compound & space group & system & functional & remark & result \\
\hline
gas-phase dissociative ionization e⁻ + Ge(NHMe)(NEtMe) → Ge(NEtMe)⁺ + NHMe + 2 e⁻ & - & - & r²SCAN-D4//ωB97X-D3(BJ) & not checked against measurements & thermochemical threshold E_th(0 K) 9.43 eV \\
a-Si₃N₄ with 4.3 NH₂/nm² and 4.3 NH/nm² & - & tricarbonyl(trimethylenemethane)ruthenium adsorbed on a full inhibitor layer of CF3COOH (bound by CF3COOH + NH2* → C2O2F3* + NH3; 3.4 per nm²), 1.16 nm² supercell & ωB97M-V//r²SCAN+rVV10 & not checked against measurements; one patch of a glass that a learned potential made; the slab has a lower form & non-dissociative adsorption energy (negative if bound) -0.59 eV \\
Si(001) channel with La-doped HfO₂/SiO₂ as gate dielectric & - & model's only O atom bonded to two Si and one Hf in the amorphous SiO2 on the channel's upper face in a stack & PBEsol on HSE06 geometries & atoms' shifts narrowly missed their lab check; one small model of the interface & initial-state O 1s binding-energy shift (relative to the mean line inside the amorphous SiO2 on the channel's upper face) 0.28 eV \\
reaction cyclo[CH(SiCl₃)CHCHCHCH]* → cyclo[CH(SiCl₂)CHCHCHCH]* + Cl* on Si-terminated Mo₃Si(110) & - & - & harmonic transition-state theory on optB88-vdW//rev-vdW-DF2 & the same calculation in rev-vdW-DF2 missed its lab check on barriers; DFT didn't follow the whole path & lg(k_fwd/s⁻¹) at 200 °C 5.9; lg(k_fwd/s⁻¹) at 300 °C 7.2; lg(k_fwd/s⁻¹) at 400 °C 8.2; base-10 logarithm of the per-site reverse rate constant in s⁻¹ at 300 °C and unit coverages -4.4; reactive sticking coefficient at 300 °C (log10) -3.7 \\
β-phase ZrF₄(100) with a single added ZrF₄ unit & - & reaction Zr* + F* + Zn(C2H5)2(g) → Zr(C2H5)* + ZnF(C2H5)(g) at the added Zr atom (originally bonded to 6 F), 1.54 nm² surface cell & ωB97M-V//r²SCAN+rVV10 & not checked against measurements & energy of reaction for ligand uptake 0.82 eV \\
pristine W(110) & - & reaction Si(nPr)(OMe)3 → Si(nPr)(OMe)2* + OMe* (Si(nPr)(OMe)3 = trimethoxy(propyl)silane), 1.13 nm² supercell & RPBE//r²SCAN+rVV10 & r2SCAN+rVV10 missed its lab check on barriers & energy of the transition state with respect to the separated reactants 0.23 eV \\
single F-for-O substitution in amorphous-phase InGaZnO₄ & - & original site bonds O–Ga 1.82 Å, O–Zn 2.01 Å, O–In 2.11 Å, E_F = E_CBM, chemical potentials from ½F₂ and ½O₂ & HSE06 (relaxed in HSE06) & a learned potential made the glass; not checked against measurements; one site in one model & E_form, charge state +1 -0.54 eV \\
ferroelectric LiTaO₃ & R3c & As substituting for Ta (As_Ta) & hybrid DFT (HSE06) & - & As–O nearest-neighbour bond length for charge +1 1.79 Å; displacement of As from the lattice site in charge state +1 0.21 Å; As–O nearest-neighbour bond length for charge 0 1.80 Å; displacement of As from the lattice site in charge state 0 0.03 Å; As–O nearest-neighbour bond length for charge -2 1.83 Å; displacement of As from the lattice site in charge state -2 0.25 Å \\
gas-phase reaction ZnCl(O2CH) → ZnHCl + CO2 & - & - & PBE0-D3(BJ) & - & modulus of the imaginary harmonic frequency of the transition structure 481 cm^-1; C-H distance of the breaking bond at the TS 1.477 Å; Zn-O distance of the breaking bond at the TS 3.406 Å; interatomic distance between zinc and hydrogen in the transition state, for the bond that forms 1.668 Å \\
α-quartz SiO2 & P3221 & C on Si's site next to Sn on Si's site, charge +1, spin 1/2, about C1 symmetry, nucleus: O with 1 Si at 1.67 Å, with the most spin & r²SCAN on HSE06 geometries & - & ¹⁷O nuclear quadrupole coupling e²Qq/h -15.4 MHz; Voronoi atomic spin population ρ 0.902 electrons \\
AlMe3 adsorbed on bare cubic TaN(100), distorted & - & coverage 0.65 per nm², intact & rev-vdW-DF2 & the same calculation in r2SCAN+rVV10 missed its lab check; the thin slab distorts; counts from the monomer, though the vapour can be largely dimers; the surface is metastable, as it has a lower form & E_ads (negative for stable adsorption) -2.05 eV \\
CH₃CCH(ads) on the mixed Mo–Si termination of tetragonal MoSi₂(110) & - & - & rev-vdW-DF2 & this method missed its lab check & adsorption energy (negative values indicate binding) -2.97 eV; E_f (vs. CH₄(g), H₂(g)) 1.87 eV \\
Si & Fd-3m & cleavage through a sheet of interstitial Cu in the (111) plane, 1.95 Cu per nm² or 1 per 4 primitive cells of the plane, neutral cell, cut between atomic planes 2.36 Å apart & DFT (r2SCAN) & - & decohesion stress at 0.25 Å opening without atomic relaxation 16.4 GPa; decohesion stress at 0.45 Å opening without atomic relaxation 19.9 GPa; decohesion stress at 0.52 Å opening without atomic relaxation 20.2 GPa; decohesion stress at 0.65 Å opening without atomic relaxation 19.7 GPa; decohesion stress at 0.9 Å opening without atomic relaxation 17.3 GPa; decohesion stress at 1.4 Å opening without atomic relaxation 12.0 GPa \\
hydrogenated amorphous silicon carbonitride (SiCN:H) with 21% H (modelled as Si46N32C26H28) & - & one N2 molecule, at one cell's bottleneck, in a ring of 8 Si, 4 C and 4 N atoms, centred 1.53 Å from the nearest atom of the undisturbed glass, closest contact N to H 1.92 Å & r²SCAN on r²SCAN+rVV10 geometries & not checked against measurements; the glass is a bond-switching model; for the intact gas, which may also react with the glass & overall permeation barrier along the optimal minimum-energy path (MEP) through the glass, referenced to the isolated gas species 1.92 eV; percolation barrier for diffusion through the glass, measured from the deepest site 1.95 eV \\
wurtzite ZnO doped with 33.3% Cd on the cation sites & - & zero stress, single Zn₃₂Cd₁₆O₄₈ SQS, homogeneous polarization switching via the nonpolar h-BN-like phase & r²SCAN+rVV10 & - & mean anion displacement relative to the cations 1.254 Å; effective anion charge averaged over the switching path -2.00 e \\
two-step thermal ALD of PtSi on the Si termination of PtSi(011) (axis convention b < a < c) with the Pt(CH₃)₂(CO)₂ half-cycle followed by the SiH₃CH₃ half-cycle & - & doses: 10 Pa for 2 s then 100 Pa for 10 s, with 5 s purges & a mean-field microkinetic model on rev-vdW-DF2 (worse than guessing on published processes) & this model missed its lab check; growth from the precursor alone may be false; the model has no sink for the precursor's carbon, so any that stays limits growth; saturation is unsure, as dense layers rebuild the surface; no growth of PtSi, with solid C favoured; that may be false, as this functional puts deposition too far uphill; not yet steady & net per-cycle Pt growth at 200 °C 0.010 atoms/nm²; net per-cycle Si growth at 200 °C 0.00 atoms/nm² \\
cyclic adsorbate cyclo[CH(O)CHCHCHCH] on an Ir(111) slab & - & - & rev-vdW-DF2 & - & shortest O-Ir distance (adsorbate O, surface Ir) 1.99 Å; shortest C-Ir distance (adsorbate C, surface Ir) 2.10 Å; length of the O–C bond in the adsorbed state 1.40 Å; longest intra-adsorbate C-C bond length 1.55 Å \\
amorphous In-Ga-Zn oxide (In:Ga:Zn = 2:3:1) & - & O atom (of a hydroxyl; neighbours Ga at 1.86 Å (which has 4 O), Ga at 2.18 Å (5 O); H at 0.990 Å; 0.99 Å from the defect) at interstitial H (charge -1; as a hydroxyl; nearest metals Ga at 2.5 Å, Ga at 2.6 Å, Ga at 2.6 Å, In at 2.9 Å and In at 2.9 Å) & LAK on r²SCAN geometries & such values missed their lab check; a learned potential made the glass; it may ionize in a larger cell; metals trap two of the electrons, and in HSE06 such forms are almost never as stable as charge +1 & C_Q(¹⁷O) 5.04 MHz; η_Q 0.84 \\
baddeleyite-type HfO₂ & - & H interstitial (Hᵢ), charge 0, spin 1/2, about C1 symmetry, nucleus: Hf with 7 O at 2.05 to 2.26 Å and 1 H at 2.13 Å, 2.13 Å from the atom with the most spin & DD-PBE0 on HSE06 geometries & this charge is never the stable one; the isotropic part lacks core polarization & ¹⁷⁷Hf Fermi contact hyperfine interaction 19.6 MHz; ¹⁷⁷Hf anisotropic hyperfine parameter b (A∥ = a + 2b) 7.76 MHz \\
W at the [11̄0] Σ11 (113) symmetric tilt grain boundary in bcc Mo & - & solute swapped for a Mo atom 2.8 Å from the plane of the boundary, one per 0.99 nm² of boundary area & DFT (r2SCAN) & this method missed its lab check & segregation energy relative to a substitutional site in bulk Mo (negative = favorable segregation) 0.03 eV \\
formation of NiH(OH)(PF₃)₃ from Ni(PF₃)₃ and H₂O by gas-phase oxidative addition & - & - & ωB97X-D3(BJ) & a species has a lower, rearranged form & Hirshfeld partial charge on Ni in the reaction product -0.11 e \\
capture of a free electron by vapor-phase AlF₂(NH₂) with dissociation to AlF₂⁻ + NH₂ & - & - & r²SCAN-D4//ωB97X-D3(BJ) & not checked against measurements & thermochemical threshold E_th(0 K) 2.57 eV \\
an O vacancy with added N near the interface of amorphous Al2O3 on amorphous InGaZnO4 & - & 0.4 Å into the amorphous Al2O3 from interface 2 & hybrid DFT (HSE06) & one site in one model; includes a wider rearrangement of the stack; this method missed its lab check & thermodynamic transition level ε(+2/-1) relative to the valence band maximum of amorphous InGaZnO₄ 1.98 eV \\
conversion of adsorbed Mo(NH₃)Br₂ to adsorbed Mo(HBr)(NH₂)Br on Mo/N-terminated β-Mo₂N(001) & - & - & rev-vdW-DF2 & this method puts whole depositions too far uphill & ΔE_rxn (species adsorbed separately) 1.40 eV \\